Within optB88-vdW//rev-vdW-DF2, the reaction MoO2Cl2(g) + 8 SiHCl3(g) → MoSi2(s) + 3 SiCl4(g) + 2 SiCl3OH(g) + SiCl2(g) + 6 HCl(g) (remark: this method missed its lab check, putting depositions too far uphill) is found to have an electronic reaction energy of 2.61 eV, a reaction free energy with each gas at 1 bar (200 °C) of 1.05 eV, a reaction free energy with each gas at 1 bar (300 °C) of 0.71 eV and a reaction free energy with each gas at 1 bar (400 °C) of 0.38 eV.

the reaction [CoCl2]2(g) + 2 SiH2Cl2(g) → Co2Si(s) + SiCl4(g) + 4 HCl(g) was studied in optB88-vdW//rev-vdW-DF2 (remark: this method missed its lab check, putting depositions too far uphill), where its electronic reaction energy equals -2.35 eV, its reaction free energy with each gas at 1 bar (200 °C) equals -3.07 eV, its reaction free energy with each gas at 1 bar (300 °C) equals -3.20 eV and its reaction free energy with each gas at 1 bar (400 °C) equals -3.34 eV.

Within RPBE//rev-vdW-DF2, the reaction 17/2 CoSi2(s) + Co(CH2CHCH2)(CO)3(g) → 19/2 CoSi(s) + 3/2 SiO2(s) + 6 SiC(s) + 5/2 H2(g) (remark: this method missed its lab check, putting depositions too far uphill) is found to have an electronic reaction energy of -8.55 eV, a reaction free energy with each gas at 1 bar (200 °C) of -8.62 eV, a reaction free energy with each gas at 1 bar (300 °C) of -8.55 eV and a reaction free energy with each gas at 1 bar (400 °C) of -8.46 eV.

Within RPBE//rev-vdW-DF2, the reaction Ir(C2H4)2Cp(g) + 49/2 H2O2(g) → Ir(s) + 9 CO2(g) + 31 H2O(g) (remark: this method missed its lab check, putting depositions too far uphill) is found to have an electronic reaction energy of -79.06 eV, a reaction free energy with each gas at 1 bar (200 °C) of -88.80 eV, a reaction free energy with each gas at 1 bar (300 °C) of -90.73 eV and a reaction free energy with each gas at 1 bar (400 °C) of -92.61 eV.

the reaction Ru(Me-amd)2(CO)2(g) + SiH4(g) → Ru(s) + SiH3N(C(CH3)(NCH3))(CH3)(g) + CH3NHCHCH2(g) + CH2NH(g) + 2 CO(g) (Me-amd: N,N'-dimethylacetamidinate) was studied in optB88-vdW//rev-vdW-DF2 (remark: this method missed its lab check, putting depositions too far uphill), where its electronic reaction energy equals 2.68 eV, its reaction free energy with each gas at 1 bar (200 °C) equals 0.35 eV, its reaction free energy with each gas at 1 bar (300 °C) equals -0.11 eV and its reaction free energy with each gas at 1 bar (400 °C) equals -0.57 eV.

the reaction RhH(CO)4(g) + 9/4 O2(g) → Rh(s) + 4 CO2(g) + 1/2 H2O(g) was studied in RPBE//rev-vdW-DF2 (remark: this method missed its lab check, putting depositions too far uphill), where its electronic reaction energy equals -11.22 eV, its reaction free energy with each gas at 1 bar (200 °C) equals -11.34 eV, its reaction free energy with each gas at 1 bar (300 °C) equals -11.41 eV and its reaction free energy with each gas at 1 bar (400 °C) equals -11.47 eV.

the reaction IrH(PF3)4(g) + 5/2 [Al(N(CH3)2)3]2(g) → IrAl(s) + 4 AlF3(g) + 15 CH3NCH2(g) + 2 H2(g) + 4 PH3(g) was studied in r²SCAN+rVV10//rev-vdW-DF2 (remark: this method missed its lab check, putting depositions too far uphill), where its electronic reaction energy equals 20.46 eV, its reaction free energy with each gas at 1 bar (200 °C) equals 0.44 eV, its reaction free energy with each gas at 1 bar (300 °C) equals -3.12 eV and its reaction free energy with each gas at 1 bar (400 °C) equals -6.68 eV.

the reaction 5/2 Mo(s) + CO(g) → Mo2C(s) + 1/2 MoO2(s) was studied in RPBE//rev-vdW-DF2 (remark: not checked against measurements), where its electronic reaction energy equals -2.06 eV, its reaction free energy with each gas at 1 bar (200 °C) equals -1.16 eV, its reaction free energy with each gas at 1 bar (300 °C) equals -0.97 eV and its reaction free energy with each gas at 1 bar (400 °C) equals -0.79 eV.

the overall reaction NbI5(g) + (13/4) SiH3N(CH3)2(g) = NbSi2(s) + (5/4) SiI4(g) + (13/4) CH3NCH2(g) + (13/2) H2(g) was studied in RPBE//rev-vdW-DF2 (remark: this method missed its lab check, putting depositions too far uphill), where its electronic reaction energy equals 2.42 eV, its reaction free energy with each gas at 1 bar (200 °C) equals -2.16 eV, its reaction free energy with each gas at 1 bar (300 °C) equals -2.96 eV and its reaction free energy with each gas at 1 bar (400 °C) equals -3.76 eV.

Within r²SCAN+rVV10//rev-vdW-DF2, the reaction 2 Ru(s) + Si2H6(g) → 2 RuSi(s) + 3 H2(g) (remark: not checked against measurements) is found to have an electronic reaction energy of -3.13 eV, a reaction free energy with each gas at 1 bar (200 °C) of -4.13 eV, a reaction free energy with each gas at 1 bar (300 °C) of -4.31 eV and a reaction free energy with each gas at 1 bar (400 °C) of -4.50 eV.

the RuH2(PF3)4/SiH2Cl2 process 2 RuH2(PF3)4 (gas) + 9 SiH2Cl2 (gas) -> Ru2Si3 (solid) + 6 SiHCl3 (gas) + 8 PF3 (gas) + 8 H2 (gas) was studied in RPBE//rev-vdW-DF2 (remark: this method missed its lab check, putting depositions too far uphill), where its electronic reaction energy equals 0.32 eV, its reaction free energy with each gas at 1 bar (200 °C) equals -7.23 eV, its reaction free energy with each gas at 1 bar (300 °C) equals -8.63 eV and its reaction free energy with each gas at 1 bar (400 °C) equals -10.03 eV.

the reaction 3 MoO2Cl2(g) + 4 H2(g) → Mo(s) + 2 MoOCl3(g) + 4 H2O(g) was studied in r²SCAN+rVV10//rev-vdW-DF2 (remark: this method missed its lab check, putting depositions too far uphill), where its electronic reaction energy equals 0.01 eV, its reaction free energy with each gas at 1 bar (200 °C) equals 0.80 eV, its reaction free energy with each gas at 1 bar (300 °C) equals 0.82 eV and its reaction free energy with each gas at 1 bar (400 °C) equals 0.84 eV.

Within rev-vdW-DF2, the net ALD reaction WBr5(g) + 9/4 Si2H6(g) → WSi2(s) + 27/4 H2(g) + 5/2 SiBr2(g) (remark: this method missed its lab check, putting depositions too far uphill) is found to have an electronic reaction energy of -1.24 eV, a reaction free energy with each gas at 1 bar (200 °C) of -4.87 eV, a reaction free energy with each gas at 1 bar (300 °C) of -5.55 eV and a reaction free energy with each gas at 1 bar (400 °C) of -6.24 eV.

Within optB88-vdW//rev-vdW-DF2, the reaction 11/2 [Al(N(CH3)2)3]2(g) + 2 TaF5(g) → Ta2Al(s) + 10 Al(N(CH3)2)2F(g) + 13 CH3NCH2(g) + 13/2 H2(g) (remark: this method missed its lab check, putting depositions too far uphill) is found to have an electronic reaction energy of 26.96 eV, a reaction free energy with each gas at 1 bar (200 °C) of 6.48 eV, a reaction free energy with each gas at 1 bar (300 °C) of 2.77 eV and a reaction free energy with each gas at 1 bar (400 °C) of -0.94 eV.

the reaction Ni(EtCp)2(g) + 6 SiH2Cl2(g) → NiSi2(s) + 2 cyclo[C(CCH2)CHCHCHCH](g) + 4 SiHCl3(g) + 7 H2(g) was studied in RPBE//rev-vdW-DF2 (remark: this method missed its lab check, putting depositions too far uphill), where its electronic reaction energy equals 3.70 eV, its reaction free energy with each gas at 1 bar (200 °C) equals -0.56 eV, its reaction free energy with each gas at 1 bar (300 °C) equals -1.25 eV and its reaction free energy with each gas at 1 bar (400 °C) equals -1.96 eV.

Within RPBE//rev-vdW-DF2, the reaction Ti(CH3)Cl3(g) + 21/4 SiH3Cl(g) → TiSi2(s) + SiCl3CH3(g) + 3/4 SiHCl3(g) + 3/2 SiCl2(g) + 15/2 H2(g) (remark: this method missed its lab check, putting depositions too far uphill) is found to have an electronic reaction energy of 1.15 eV, a reaction free energy with each gas at 1 bar (200 °C) of -1.19 eV, a reaction free energy with each gas at 1 bar (300 °C) of -1.62 eV and a reaction free energy with each gas at 1 bar (400 °C) of -2.06 eV.